Computed values

Compound, System, Method, Remark, Result
m-HfO₂, "V(Hf), charge -3, spin 1/2, about C1 symmetry, nucleus: Hf with 7 O at 1.91 to 2.30 Å, 2.09 Å from the atom with the most spin", r2SCAN on HSE06 geometries, this charge is never the stable one; the isotropic part lacks core polarization, ¹⁷⁷Hf Fermi contact hyperfine interaction -18.8 MHz; dipolar ¹⁷⁷Hf hyperfine coupling constant T (A∥ = a_iso + 2T) 1.19 MHz
one indium atom incorporated on the cobalt sublattice of CoSi at 3.0 Å below the Co/Si-terminated (100) face, -, r2SCAN+rVV10 on rescaled rev-vdW-DF2 geometries, "the same calculation in rev-vdW-DF2 missed its lab check on pure metals; the slab may have a lower magnetic state; metastable, as a structure with a displaced host atom lies over 1 eV lower", "seg. energy (ref. like site at depth 4.3 Å, negative favors this site) -0.71 eV"
"one Zn atom on a free-standing 1H-WS₂ monolayer with an S tetravacancy, two adjacent sites vacant in both the top and bottom faces", -, HSE06+rVV10 on r2SCAN+rVV10 geometries, the same calculation in r2SCAN+rVV10 missed its lab check, "maximum binding energy over all sites, relative to the free atom (positive = bound) 1.23 eV; penetration transition-state energy vs. free atom 0.81 eV; energy of the most strongly bound site measured from the adatom state on the pristine sheet -1.03 eV; transition-state energy for passing through the sheet, relative to an adatom on the pristine sheet 1.01 eV"
amorphous InGaZnO₄, "Zn atom (bonded to 5 O; 2.62 Å from the defect) at interstitial H (charge -1; as a hydroxyl; nearest metals Zn at 2.5 Å, Zn at 2.6 Å, In at 2.6 Å, In at 2.8 Å and Ga at 2.9 Å)", HSE06 on r2SCAN geometries, "such values missed their lab check; a learned potential made the glass; metals trap two of the electrons, and in HSE06 such forms are almost never as stable as charge +1; includes a lasting rearrangement of the glass", ⁶⁷Zn quadrupole coupling C_Q (eQV_zz/h) -6.6 MHz